Simulation summary

compound & case & theory & remark & initial-state Zn 1s binding-energy shift (relative to its element's mean in the defect-free film) [eV] & initial-state Zn 1s binding-energy shift (relative to the same atom without the defect) [eV] \\
\hline
amorphous InGaZnO4 & Zn atom (bonded to 6 O; 3.18 Å from the defect) at interstitial H (charge -1; as H on metal; nearest metals Ga at 1.7 Å, Zn at 1.7 Å, Zn at 2.8 Å, Ga at 3.1 Å and Zn at 3.2 Å) & r2SCAN & not checked against measurements; a learned potential made the glass; usually not the lowest form at this charge; without the cell's charged background, about 0.2 eV higher per unit of positive charge; with the core hole its sign may differ & -0.19 & 0.01 \\